First-principles data

crystal & symmetry & system & theory & remark & net spin moment of the cell [μB] & largest spin moment on one atom [μB] \\
\hline
W2Mo2S3Te5 & P3m1 & Sb substituting for S (site 3 of 3), 1 in 12 & rVV10 & doubtful: the moment doesn't fit the electron count, so bands are partly filled on this k-mesh & 0.531 & 0.075 \\
Ba3NiSb2O9 & #164 & neutral Cu interstitial, cell size N_atoms = 30 & DFT-r2SCAN & doubtful: the moment doesn't fit the electron count, so bands are partly filled on this k-mesh & 3.121 & 1.693 \\
Mn2CoAl & F-43m & Au substituting for Co, 12.5% Au & DFT-r2SCAN & - & 66 & 3.794 \\
Ta2VO6 & #136 & Hf-on-vanadium substitution, 1/4 substitution & r2SCAN+rVV10 & not the ground state & 11 & 2.212 \\